trigonal CaMgZnAs$_{2}$ (space group P3m1, trigonal), temperature: 900, bands: hse06, doping: 20
functional: Boltzmann transport at a constant relaxation time (r2SCAN's bands fitted to HSE06's, with spin-orbit coupling)
Seebeck coefficient with 10²⁰ holes per cm³ at 900 K from the bands alone: 217 μV/K
conductivity mass with 10²⁰ holes per cm³ at 900 K: 0.57 mₑ
complexity factor with 10²⁰ holes per cm³ at 900 K: 1.6
peak power factor with holes at 900 K for 10 fs: 34.0 μW/(cm K²)
peak power factor with holes at 900 K for 10 fs along the best axis: 34.3 μW/(cm K²)
ratio of the best axis's peak power factor with holes at 900 K to the worst axis's at that doping: 1.0

monoclinic Ca$_{6}$SeS$_{5}$ (space group C2/m, monoclinic)
functional: HSE06
calculated least direct gap: 3.95 eV
calculated band gap with spin-orbit coupling: 3.25 eV
density: 2.81 g/cm³
energy above competing phases: 5 meV/atom

rhombohedral Zr$_{2}$CN (space group R-3m, rhombohedral)
functional: r²SCAN
density: 6.88 g/cm³
energy above competing phases: 8 meV/atom
cohesive energy: 7.47 eV/atom
states at Fermi level: 0.25 per eV per atom

monoclinic Ag$_{5}$GaSn (space group C2/c, monoclinic)
functional: r²SCAN
net magnetic moment: 0.0 μB per atom

(0001) rhombohedral Ti$_{3}$Ru$_{4}$Si surface (space group R-3m, rhombohedral)
functional: r²SCAN
surface energy: 3.0 J/m²

orthorhombic MgZnO$_{2}$ (space group Pna2$_{1}$, orthorhombic), wavelength: 193
functional: HSE06 with independent particles, at long wavelengths
long-wave refractive index by independent particles on HSE06's bands: 1.73
long-wave birefringence by independent particles on HSE06's bands: 0.010

cubic LaPd$_{3}$Se$_{4}$ (space group Pm-3n, cubic)
functional: r2SCAN+rVV10
bulk modulus: 96 GPa

orthorhombic La$_{6}$ZnSi$_{2}$ (space group Ama2, orthorhombic), spin-orbit: if heavy
functional: anisotropic Eliashberg theory in r2SCAN
superconducting temperature by anisotropic Eliashberg theory in r2SCAN, with any correction for spin-orbit coupling: 8.0 K

rhombohedral LiTaO$_{3}$ (space group R-3c, rhombohedral)
functional: B3LYP
remark: without LO-TO splitting
highest zone-center phonon frequency: 908 cm⁻¹

Sr4Cd2N (space group I41/amd)
functional: r²SCAN
volume: 31 Å³ per atom

cubic CaCu$_{3}$Fe$_{2}$Sb$_{2}$O$_{12}$ (space group Pn-3, cubic)
functional: Boltzmann equation in r2SCAN+U
share of the lattice thermal conductivity that is tunnelling between modes at 300 K by the Boltzmann equation in r2SCAN+U: 8.62 %
mean width of the phonons, as a share of their frequency, at 300 K by the Boltzmann equation in r2SCAN+U: 1.66 %

orthorhombic SrYCu$_{10}$ (space group Pmmm, orthorhombic)
functional: r²SCAN
shear modulus: 41 GPa
Young's modulus: 109 GPa

(111) monoclinic Ag$_{2}$TeSe$_{2}$ surface (space group C2/m, monoclinic)
functional: r2SCAN+rVV10
surface energy: 0.3 J/m²

(111) orthorhombic Ca$_{2}$NiRh$_{4}$B$_{4}$ surface (space group Fmmm, orthorhombic), no spin
functional: r²SCAN
work function: 3.4 eV

CdZnPb2As4 (space group I-4), temperature: 300, mass of: Pb, mass: 118.7
functional: Boltzmann equation in r2SCAN+rVV10, with Pb's mass set to 118.7
mean width of the phonons, as a share of their frequency, at 300 K by the Boltzmann equation in r2SCAN, with one element's mass changed: 1.31 %
share of the lattice thermal conductivity that is tunnelling between modes at 300 K by the Boltzmann equation in r2SCAN, with one element's mass changed: 1.10 %
share of the heat-carrying phonons' scattering that is by four-phonon collisions at 300 K by the Boltzmann equation in r2SCAN, with one element's mass changed: 20.4 %
free path beyond which half of the heat is carried at 300 K by the Boltzmann equation in r2SCAN, with one element's mass changed: 198.6 nm

C54 TiGe$_{2}$ (space group Fddd, orthorhombic)
functional: r²SCAN
formation energy: -0.4 eV per atom

monoclinic Ta$_{2}$Te$_{2}$Se (space group P2$_{1}$/m, monoclinic)
functional: r²SCAN
bulk modulus: 65 GPa

(201) monoclinic Sb$_{5}$Se$_{5}$S$_{2}$ surface (space group C2/m, monoclinic)
functional: r2SCAN+rVV10
work function: 4.3 eV

Sc4GeS3 (space group I4/mmm)
functional: r²SCAN
density: 3.90 g/cm³
energy above competing phases: -6 meV/atom
cohesive energy: 5.45 eV/atom
states at Fermi level: 0.37 per eV per atom

tetragonal Sc$_{2}$RuIn (space group P4/mmm, tetragonal)
functional: r²SCAN
bulk modulus: 101 GPa

orthorhombic La$_{3}$OsSi$_{2}$ (space group Pnma, orthorhombic)
functional: r²SCAN
net magnetic moment: 0.0 μB per atom

wurtz-stannite Cu$_{2}$CdSiSe$_{4}$, gap: own, wavelength: 589, thickness: 500
functional: r2SCAN with independent particles and r2SCANh's gap, where absorption reaches 1 per μm
photon energy at which absorption reaches 1 per μm: 1.64 eV

cubic Lu$_{3}$In$_{5}$O$_{12}$ (space group Ia-3d, cubic)
functional: r²SCAN
net magnetic moment: 0.0 μB per atom

monoclinic CdZn$_{2}$Se$_{3}$ (space group Cc, monoclinic)
functional: DD-RSH-CAM with spin-orbit coupling
calculated band gap: 2.5 eV

IrBi2 (space group Pnnm, no. 58)
functional: r2SCAN+rVV10
formation energy: 0.0 eV per atom

(102) tetragonal AgHg$_{2}$BSe$_{4}$ surface (space group I-4, tetragonal)
functional: r2SCAN+rVV10
remark: perhaps lowered by a distortion
surface energy: 0.4 J/m²

tetragonal HfTiSb (space group I4/mmm, tetragonal)
functional: r²SCAN
net magnetic moment: 0.0 μB per atom

monoclinic NbTe$_{4}$Br (space group C2/c, monoclinic)
functional: HSE06
calculated band gap: 0.8 eV

hexagonal CdSe (space group P6$_{3}$mc, hexagonal)
functional: HSE06
calculated least direct gap: 1.49 eV
density: 5.48 g/cm³
energy above competing phases: -431 meV/atom
measured: CdSe (hexagonal, P63mc): band gap 1.75 eV (293 K), density 5.67 g/cm³

orthorhombic HfGeSe$_{3}$ (space group Pnma, orthorhombic)
functional: r2SCAN+rVV10
volume: 26 Å³ per atom

(11-23) rhombohedral Si$_{2}$TeSe surface (space group R-3m, rhombohedral)
functional: r²SCAN
remark: perhaps lowered by a distortion
surface energy: 0.1 J/m²

chalcopyrite LiGaTe$_{2}$
functional: PBEsol, with the gap widened to HSE06's
electronic permittivity with the gap widened to HSE06's: 6.6
static permittivity with the gap widened to HSE06's: 9.2